Simulation summary

CdTi2C MAX phase / r²SCAN+rVV10 / density 6.19 g/cm³ / energy above competing phases 15 meV/atom / cohesive energy 5.36 eV/atom / states at Fermi level 0.45 per eV per atom
ScZrCoPt (F-43m) / r2SCAN / density 9.33 g/cm³ / energy above competing phases 70 meV/atom / cohesive energy 5.78 eV/atom / states at Fermi level 0.57 per eV per atom
TiTa2 (P-3m1) / PBE / density 12.67 g/cm³ / energy above competing phases 43 meV/atom / cohesive energy 7.14 eV/atom / states at Fermi level 1.73 per eV per atom
cubic CuPtMgLi (No. 216) / r2SCAN / density 8.60 g/cm³ / energy above competing phases 93 meV/atom / cohesive energy 3.63 eV/atom / states at Fermi level 0.27 per eV per atom
orthorhombic LaTlBrCl3 (No. 26) / r²SCAN+rVV10 / density 5.30 g/cm³ / energy above competing phases 55 meV/atom / cohesive energy 4.18 eV/atom
PbYO2Cl (I4mm) / r2SCAN / density 6.18 g/cm³ / energy above competing phases 90 meV/atom / cohesive energy 5.32 eV/atom
KCo2Sb2 (I4/mmm) / r²SCAN+rVV10 / density 5.68 g/cm³ / energy above competing phases 180 meV/atom / cohesive energy 3.39 eV/atom / states at Fermi level 0.38 per eV per atom
rhombohedral RhCsS2 (No. 160) / PBE / density 5.45 g/cm³ / energy above competing phases 22 meV/atom / cohesive energy 3.83 eV/atom